DFT results

orthorhombic CsGeI₂Br in Pmmm, (001)-plane biaxial strain: +2% by GGA-PBE (remark: without LO-TO splitting) → highest optical phonon frequency at Γ 124 cm-1
cubic elemental ruthenium in Fm3̄m by GGA-PBEsol → density of states N(E) averaged over approximately E_F ± 0.2 eV 1.098 states/eV per atom, ⟨v_F⟩ 6.678 10⁵ m/s